Compound, Symmetry, Method, Electronic contribution to the dielectric constant from r2SCAN
rhombohedral CsIrS₂, R3̄m, r2SCAN meta-GGA, 8.21